First-principles data

* Cu3 Hf2 Rh1 (P4mm, tetragonal): vdW-DF3-opt1 electronic DOS in a window of about ±0.2 eV centered on the Fermi energy 0.499 states/eV per atom
* Be1 Cu2 Sn1 Te4 (I4̄2m, tetragonal): WC electronic DOS in a window of about ±0.2 eV centered on the Fermi energy 0.172 states/eV per atom
* Cu2 Pt3 (R3̄m, rhombohedral), at 8 GPa: r²SCAN+rVV10 electronic DOS in a window of about ±0.2 eV centered on the Fermi energy 0.738 states/eV per atom
* epsilon-titanium monoxide: BLYP electronic DOS in a window of about ±0.2 eV centered on the Fermi energy 0.154 states/eV per atom
* Pd3Ag (Pm-3m): MN12-SX electronic DOS in a window of about ±0.2 eV centered on the Fermi energy 0.584 states/eV per atom
* Se4 W1 (P4/mcc, tetragonal): SCAN (remark: doubtful) electronic DOS in a window of about ±0.2 eV centered on the Fermi energy 0.462 states/eV per atom
* Eu1 In2 Mg6 (P4/mmm, tetragonal): r2SCAN (remark: doubtful) electronic DOS in a window of about ±0.2 eV centered on the Fermi energy 0.513 states/eV per atom, spin polarization ratio near the Fermi energy 29.11 %
* Cu1 Pt4 (I4/m, tetragonal): HSE06 electronic DOS in a window of about ±0.2 eV centered on the Fermi energy 0.666 states/eV per atom, Hill shear modulus 66.01 GPa, Young's modulus (Voigt–Reuss–Hill average) 181.5 GPa, elastic stiffness constant C11 305.4 GPa, elastic stiffness constant C12 185.4 GPa, elastic stiffness constant C13 223.2 GPa
* CuAu2NiIn (P3m1), on the lattice of CuAu2AgIn: LDA electronic DOS in a window of about ±0.2 eV centered on the Fermi energy 0.605 states/eV per atom
* Fe5 Ga1 (Cmmm, orthorhombic), +1.6% biaxial strain in the (001) plane, other dimensions held: MS-PBEl electronic DOS in a window of about ±0.2 eV centered on the Fermi energy 0.587 states/eV per atom, spin polarization ratio near the Fermi energy -22.85 %, largest on-site spin moment 2.651 Bohr magnetons
* Pt1 Se3 Ta1 Te1 (Cm, monoclinic), -3.6% biaxial strain in the (100) plane: HSE06+D3(BJ) electronic DOS in a window of about ±0.2 eV centered on the Fermi energy 0.429 states/eV per atom, elastic strain energy 27.94 meV atom⁻¹, ⟨σ∥⟩ (tension positive) -5.785 GPa
* Pd1 Y1 (Cmcm, orthorhombic): r2SCAN electronic DOS in a window of about ±0.2 eV centered on the Fermi energy 0.645 states/eV per atom, avg. Fermi velocity vF 4.812 10⁵ m/s